DFT results

optB88-vdW//r2SCAN+rVV10 run on clean W(110) surface, reaction Mo(CO)6 → Mo(CO)5* + CO* at a full inhibitor layer of aniline (bound by aniline → C6H6N* + ½ H2; 2.0 per nm²), less one molecule per cell,, 1.48 nm² cell (remark: not checked against measurements; other bonds change too) finished: E(adsorbed products) − E(separated reactants) = -5.33 eV
HSE06 run on ferroelectric LiNbO3, interstitial Cr atom (remark: a lower state may be missing; less sure for a partly filled d or f shell; an unsure finite-size correction; a charge may not be stable; the host's gap is unsure; the guest may have taken a host atom's site; this method missed its lab check) finished: E(+6/+5) - E_VBM = 0.87 eV, E_CBM - E(+6/+5) = 4.36 eV
RPBE//rev-vdW-DF2 run on surface reaction CH3NH_ads → CH2NH_ads + H_ads on single-crystal Ru(10-11) finished: transition-state energy relative to the adsorbed reactant = 0.71 eV
optB86b-vdW run on a parallel bilayer of HfS2 on H-MoTe2 midway between AbA BcA and AbA CaB stacking, sites lettered from the bottom, anions in capitals, strained to a common lattice (remark: not checked against measurements; rough, as the gap is nearly or fully closed) finished: electrostatic potential of the top vacuum region relative to the bottom one = -302.8 mV
DD-r2SCAN run on 4H-CSi (space group P63mc), Ta-for-Si substitution, in its lowest form at each charge (remark: not checked against measurements) finished: lowest principal value of the force dipole tensor at defect charge q = 0 (positive when it dilates the crystal) = 6.7 eV, intermediate eigenvalue of the elastic dipole tensor in charge state 0 (positive for lattice expansion) = 13.5 eV, largest principal value of the elastic dipole tensor in charge state 0 (positive for lattice expansion) = 17.2 eV
HSE06 on r2SCAN geometries run on InGaZnO4 (amorphous, low density, 5.24 g/cm³), In atom (bonded to 5 O at 2.07 to 2.25 Å), defect-free, quenched sample 6 (remark: such values missed their lab check, which had only other elements; a learned potential made the glass) finished: ¹¹⁵In nuclear quadrupole coupling constant (C_Q) = -315 MHz
ωB97X-D3(BJ) run on gaseous AlF3(CO), name: carbonyltrifluoroaluminium finished: Hirshfeld atomic charge of Al = 0.65 e, Hirshfeld atomic charge of each F = -0.30 e, net Hirshfeld charge on coordinated CO = 0.26 e
r2SCAN+rVV10 run on one Y atom on free-standing monolayer 1H-WS2 with two neighbouring empty S columns (remark: this method missed its lab check; a lower state that displaces an atom of the sheet isn't counted) finished: binding strength at the deepest site, measured from the isolated atom (positive if bound) = 5.60 eV, E_f at the lowest-energy site (μ_Y = bulk Y) = -1.26 eV, most favourable site energy, adatom on the perfect sheet taken as zero = -3.62 eV
HSE06 on r2SCAN geometries run on amorphous mixed oxide of indium, gallium and zinc in the atomic proportions 4:1:1, O atom (neighbours In at 2.03 Å (which has 4 O), In at 2.14 Å (4 O), In at 2.17 Å (6 O); 2.0 Å from the defect) at an O vacancy (charge +2; the missing O was bonded to 4 In; nearest metals In at 2.2 Å, In at 2.2 Å, In at 2.7 Å, In at 3.4 Å and In at 3.7 Å) (remark: such values missed their lab check; a learned potential made the glass; includes a lasting rearrangement of the glass) finished: ¹⁷O quadrupole coupling constant (C_Q) = 6.64 MHz, EFG asymmetry parameter η = 0.12
r²SCAN run on CGaMo2 MAX phase, r2SCAN structure finished: ballistic conductance per unit area across the (0001) plane = 0.546 ×10¹⁵ S/m², ballistic conductance per unit area across the (10-10) plane = 0.903 ×10¹⁵ S/m², ballistic conductance per unit area across the (11-20) plane = 0.905 ×10¹⁵ S/m², ballistic conductance per unit area across the (10-11) plane = 0.895 ×10¹⁵ S/m²
r²SCAN run on amorphous mixed oxide of indium, gallium and zinc in the atomic proportions 1:2:1, O atom (bonded to 1 In, 1 Ga and 1 Zn at 1.84 to 2.14 Å), defect-free, quenched sample 2 (remark: such values missed their lab check; a learned potential made the glass) finished: ¹⁷O quadrupole coupling constant (C_Q) = 4.85 MHz, EFG asymmetry parameter η = 0.47
r2SCAN+rVV10 on rescaled rev-vdW-DF2 geometries run on carbon replacing one aluminum atom in the outermost layer of the (110) surface of NiAl terminated by aluminum and nickel, C relaxes off the site (remark: the same calculation in rev-vdW-DF2 missed its lab check on pure metals) finished: C-on-Al formation energy E_form (chemical potentials: gas-phase CH4 − 2 H2 for C, elemental solid for Al) = 4.95 eV
LC-ωPBE-D3(BJ)/SMD//B3LYP-D4 with no outer waters and a literature proton hydration energy run on aqueous half-reaction [IrCl2(H2O)4]²⁺ + e⁻ ⇌ [IrCl2(H2O)4]⁺ (remark: the same calculation in ωB97M-V/SMD missed its lab check; the method's mean absolute error on like measurements is 0.44 V) finished: standard reduction potential vs. SHE = 2.23 V
ωB97M-V//ωB97X-D3(BJ) run on gas-phase dissociative electron attachment e⁻ + SiF3(hfac) → SiF3 + hfac⁻, hfac: hexafluoroacetylacetonato (remark: not checked against measurements) finished: Eth (thermochemical, 0 K) = 0.71 eV
PBE0-D3(BJ) run on gas-phase reaction InH2(OMe) → InH3 + HCHO (remark: not checked against measurements) finished: heat of reaction at 298 K (ΔH, negative if exothermic) = 128.3 kJ/mol, entropy of reaction at 298 K and 1 bar = 130 J/(mol K)
rev-vdW-DF2 run on reaction MoO2I2* + Si* → MoO2I* + SiI* on the Mo(110) surface (remark: this method puts whole depositions too far uphill; a bond is so stretched that an adsorbate may be little more than its pieces) finished: ΔEr (each adsorbed species calculated separately) = 0.94 eV